Computed values

ZrSi₅N₈ (Pm, monoclinic), +3% biaxial strain parallel to (010)
functional: PBE
computed smallest valence-to-conduction band gap at the same k-point: 2.030 eV

YScAlN₃ (Amm2, orthorhombic)
functional: mBJ
computed smallest valence-to-conduction band gap at the same k-point: 1.310 eV

In2AlN3 (Cmc21), -2.4% biaxial strain in the (100) plane
functional: GLLB-SC
computed smallest valence-to-conduction band gap at the same k-point: 1.950 eV

rocksalt rubidium chloride
functional: PBE0
computed smallest valence-to-conduction band gap at the same k-point: 6.997 eV
experiment: band gap 8.3 eV

Ga6P3As2Sb (Cm)
functional: r2SCAN
computed smallest valence-to-conduction band gap at the same k-point: 0.736 eV

CaSiO3 (R-3c)
functional: rSCAN
computed smallest valence-to-conduction band gap at the same k-point: 4.964 eV

Al5GaN6 (P31m), -3% uniaxial strain along [0001]
functional: LDA
computed smallest valence-to-conduction band gap at the same k-point: 3.742 eV

hafnium oxide (P3̄m1, trigonal), +1.8% shear, axes [112̄0] and [0001]
functional: LDA
computed smallest valence-to-conduction band gap at the same k-point: 4.911 eV
experiment: unstrained HfO2 (phase not stated): smallest direct gap 5.9 eV